NbRh3 in P63/mmc / r2SCAN / CIELAB lightness: 83 / redness (a*): -1 / CIE b*: -5 / C* value in CIELAB color space: 5